We ran PBEsol on HSE06 geometries on a Si substitutional on Hf (Si_Hf) in HfO2 (Pca21) (charge +1, spin 1/2, about C1 symmetry, nucleus: Hf with 7 O at 2.00 to 2.72 Å, 2.72 Å from the atom with the most spin) (remark: the electron may be partly the host's own; the isotropic part lacks core polarization) and found that its isotropic ¹⁷⁷Hf hyperfine coupling a is -4.60 MHz and its axial ¹⁷⁷Hf hyperfine coupling b (A∥ = a + 2b) is 0.20 MHz.